amorphous InGaZnO4 (cooled at 3 K/ps), In atom (neighbours O at 2.06, 2.06, 2.15, 2.20 and 2.26 Å; nearest metal Ga at 3.17 Å; 2.33 Å from the defect) at an O vacancy (charge +2; the missing O was bonded to 3 In; nearest metals In at 1.9 Å, In at 2.3 Å, In at 2.3 Å, Ga at 3.0 Å and Ga at 3.5 Å) | HSE06 on r2SCAN geometries (remark: such values missed their lab check, which had only other elements; a learned potential made the glass) | ¹¹⁵In quadrupole coupling C_Q (eQV_zz/h): 227 MHz | asymmetry ηQ of the quadrupole coupling tensor: 0.78